DFT results

Task: estimate the vdW-DF2 result for the (001) surface of Sr4RhPt (C2/c) (5.6 Å film).
Answer: work function 2.72 eV

Task: estimate the hybrid DFT (HSE06) result for a (010)-oriented Mg2CdTe3 surface (#9) (t_film = 6.8 Å).
Answer: theoretical smallest direct gap 2.916 eV

Task: estimate the rSCAN result for a (10-10)-oriented caesium graphite surface (#191) (t_film = 17.2 Å).
Answer: density of states within about 0.2 eV of the Fermi level 0.366 states/eV per atom

Task: estimate the DFT (r2SCAN) result for an As atom occupying a Se lattice site (next to 3 Cu and 1 Mn) in Cu6MnWSe8 (#115) (1 out of 16).
Answer: lattice constant a 7.904 Å, lattice constant c 5.595 Å, mean distance from the doped site to its 4 nearest neighbours 2.374 Å and change in volume per atom 0.172 %

Q: What does DFT (PBEsol) give for a (10-11)-oriented Ir2PdSn4 surface (#166) (t_film = 3.6 Å)?
A: The density of states within about 0.2 eV of the Fermi level is 0.852 states/eV per atom.

Q: What does hybrid DFT (HSE06) give for Cd2Ge2P3As (#5)?
A: The energy of formation is -0.15 eV/atom.

Task: estimate the DFT (r2SCAN) result for a F atom occupying a N lattice site (site 2 of 3) in Nb2MoN3 (#187) (1 out of 24).
Answer: lattice constant a 2.954 Å, lattice constant c 16.74 Å, mean distance from the doped site to its 6 nearest neighbours 2.307 Å and change in volume per atom 0.903 %

Task: estimate the DFT (PBEsol) result for a neutral Y-on-Ag antisite in YAgS2 (#156) (36-atom simulation cell).
Answer: theoretical widest gap near the Fermi level 1.800 eV and theoretical gap between filled and empty levels 0.000 eV

Q: What does hybrid DFT (HSE06) give for a (10-10) film of Ba2TiMnSe6 (about 12 Å thick, with Te for the outermost Se)?
A: The net moment is 0.30 μB/atom.

Q: What does DFT (LDA) give for orthorhombic copper germanium selenide?
A: The density of states within about 0.2 eV of the Fermi level is 0.145 states/eV per atom.

Q: What does DFT (PBEsol) give for a neutral Cr-on-N antisite in Cr3N (#149) (24-atom simulation cell)?
A: The density of states within about 0.4 eV of the Fermi level is 0.968 states/eV per atom.

Task: estimate the PBEsol+DMFT result for a (110)-oriented CoPt2Pd2 surface (#139) (t_film = 7.6 Å).
Answer: largest lasting moment of a d shell in the paramagnet 1.833 μB and largest instantaneous moment of a d shell 2.019 μB